DFT results

formula	symmetry	system	method	remark	result
Cu2AsBr	R3m, #160	-	PBE+D3	-	N(E) within ~0.2 eV of EF 0.385 states/eV per atom; ⟨vF⟩ 4.660 10⁵ m/s; GH 8.92 GPa; E_Hill 25.36 GPa; elastic stiffness coefficient c11 53.97 GPa; elastic stiffness coefficient c12 40.97 GPa
La2Mn2I (lanthanum manganese iodide)	P-6m2, #187	-	LAK	-	N(E) within ~0.2 eV of EF 0.506 states/eV per atom
Sn4C3Ge	R3m, #160	-	WC	-	N(E) within ~0.2 eV of EF 0.194 states/eV per atom
Mg3Cd	Pm-3m	+0.8% uniaxial strain along [001]	SCAN	-	N(E) within ~0.2 eV of EF 0.387 states/eV per atom; ⟨vF⟩ 10.50 10⁵ m/s
Ti3Nb3SnSb	R3	-	DFT (PBE)	-	N(E) within ~0.2 eV of EF 1.399 states/eV per atom
WReS4 (tungsten rhenium sulfide)	P-6m2, #187	at 4 GPa	DFT-LDA	-	N(E) within ~0.2 eV of EF 0.526 states/eV per atom; maximum site-projected spin moment 0.000 μB
WMoSiN	Pmm2	-	DFT (PBE)	-	N(E) within ~0.2 eV of EF 0.421 states/eV per atom; ⟨vF⟩ 3.692 10⁵ m/s
Ti2IrPtSi4 (titanium iridium platinum silicide)	Pm, #6	-	DFT (PBEsol)	-	N(E) within ~0.2 eV of EF 0.449 states/eV per atom
ordered HfI1.5Br1.5	Pm, #6	-	PBE+D3(BJ)	doubtful	N(E) within ~0.2 eV of EF 0.370 states/eV per atom
Re3B (rhenium boride)	Cmcm, #63	-	DFT-LDA	-	N(E) within ~0.2 eV of EF 0.549 states/eV per atom
NbGe2 (niobium germanide)	I4/mmm, #139	-	RPBE	-	N(E) within ~0.2 eV of EF 0.315 states/eV per atom; ⟨vF⟩ 6.924 10⁵ m/s
Al2AsN	Cm	-1% biaxial strain in the (010) plane	DFT (PBEsol)	-	N(E) within ~0.2 eV of EF 0.016 states/eV per atom; elastic strain energy 1.560 meV/atom; average in-plane stress (tensile positive) -1.616 GPa